DFT results

ZrTiSi₂ [Pmn2₁, orthorhombic], (100) surface, film thickness 5.6 Å by GGA-PBEsol -> density of electronic states g(E) within roughly 0.2 eV on either side of the Fermi level 0.552 states/eV per atom
face-centered cubic titanium, (110) surface, film thickness 8.6 Å by GGA-PBEsol -> density of electronic states g(E) within roughly 0.2 eV on either side of the Fermi level 1.508 states/eV per atom
WNb [Cmmm, orthorhombic], (010) surface, film thickness 18.2 Å by GGA-PBE -> density of electronic states g(E) within roughly 0.2 eV on either side of the Fermi level 0.767 states/eV per atom
Nb₂AsP [Imm2, orthorhombic] by GGA-PBEsol (remark: doubtful) -> density of electronic states g(E) within roughly 0.2 eV on either side of the Fermi level 0.185 states/eV per atom, avg. Fermi velocity vF 3.056 10⁵ m/s
Co₂AlSi₂ [P3̄m1, trigonal] by GGA-PBEsol -> density of electronic states g(E) within roughly 0.2 eV on either side of the Fermi level 0.303 states/eV per atom
Ga₂SbAs [P4mm, tetragonal] by PBE+D3(BJ) (remark: doubtful) -> density of electronic states g(E) within roughly 0.2 eV on either side of the Fermi level 0.244 states/eV per atom, avg. Fermi velocity vF 5.283 10⁵ m/s
MnAs (manganese monoarsenide) [Pnma, orthorhombic], (001) surface, film thickness 11.9 Å by rev-vdW-DF2 -> density of electronic states g(E) within roughly 0.2 eV on either side of the Fermi level 0.673 states/eV per atom, spin polarisation near the Fermi level -31.61 %, maximum site-projected spin moment 2.686 Bohr magnetons
Mo (molybdenum) [Im3̄m, cubic], (111) surface, film thickness 6.4 Å by GGA-PBE -> density of electronic states g(E) within roughly 0.2 eV on either side of the Fermi level 1.096 states/eV per atom
MnFePtNi [R3m, rhombohedral], (112̄0) surface, film thickness 8.0 Å by r²SCAN (remark: not the ground state) -> density of electronic states g(E) within roughly 0.2 eV on either side of the Fermi level 0.679 states/eV per atom, spin polarisation near the Fermi level -40.92 %, maximum site-projected spin moment 4.065 Bohr magnetons
nickeline (nickel monoarsenide) [P6₃/mmc, hexagonal], (101̄0) surface, film thickness 12.7 Å by GGA-PBEsol -> density of electronic states g(E) within roughly 0.2 eV on either side of the Fermi level 0.632 states/eV per atom
rhombohedral elemental antimony, (0001) surface, film thickness 18.4 Å by GGA-PBEsol -> density of electronic states g(E) within roughly 0.2 eV on either side of the Fermi level 0.114 states/eV per atom
HfN (hafnium(III) nitride) [P6₃/mmc, hexagonal], (101̄0) surface, film thickness 13.6 Å by GGA-PBEsol -> density of electronic states g(E) within roughly 0.2 eV on either side of the Fermi level 0.338 states/eV per atom
AlW₂ [Fmmm, orthorhombic], (001) surface, film thickness 19.6 Å by r²SCAN -> density of electronic states g(E) within roughly 0.2 eV on either side of the Fermi level 0.670 states/eV per atom
TiCu [P4/mmm, tetragonal], (110) surface, film thickness 7.4 Å by GGA-PBEsol -> density of electronic states g(E) within roughly 0.2 eV on either side of the Fermi level 1.495 states/eV per atom
ZrSnSe4 [C2/m], sheet, 2 layers by vdW-DF-cx -> density of electronic states g(E) within roughly 0.2 eV on either side of the Fermi level 0.234 states/eV per atom
α-zirconium monosilicide [Pnma, orthorhombic], (001) surface, film thickness 7.9 Å by GGA-PBEsol -> density of electronic states g(E) within roughly 0.2 eV on either side of the Fermi level 0.862 states/eV per atom
PtCu₂ [P3̄m1, trigonal], (112̄0) surface, film thickness 5.4 Å by GGA-PBEsol -> density of electronic states g(E) within roughly 0.2 eV on either side of the Fermi level 0.419 states/eV per atom
Pd4S [P-421c], (100) surface, 10.4 Å film by vdW-DF-cx -> density of electronic states g(E) within roughly 0.2 eV on either side of the Fermi level 0.847 states/eV per atom
Ag₃Cd [P6₃/mmc, hexagonal], (0001) surface, film thickness 7.1 Å by WC -> density of electronic states g(E) within roughly 0.2 eV on either side of the Fermi level 0.317 states/eV per atom
Mn [Fm-3m], (110) surface, 8.7 Å film by WC (remark: doubtful) -> density of electronic states g(E) within roughly 0.2 eV on either side of the Fermi level 1.499 states/eV per atom
Na₆SiTe [P6̄m2, hexagonal], (112̄0) surface, film thickness 8.0 Å by LDA -> density of electronic states g(E) within roughly 0.2 eV on either side of the Fermi level 0.449 states/eV per atom
MoAs2 [C2/m], (100) surface, 11.8 Å film by r²SCAN -> density of electronic states g(E) within roughly 0.2 eV on either side of the Fermi level 0.527 states/eV per atom
InLiO [P4/mmm, tetragonal], (110) surface, film thickness 10.7 Å by PW91 -> density of electronic states g(E) within roughly 0.2 eV on either side of the Fermi level 0.185 states/eV per atom
CaNiPI [R3m, rhombohedral], nanosheet, 1-layer slab by PBE+D3(BJ) -> density of electronic states g(E) within roughly 0.2 eV on either side of the Fermi level 0.818 states/eV per atom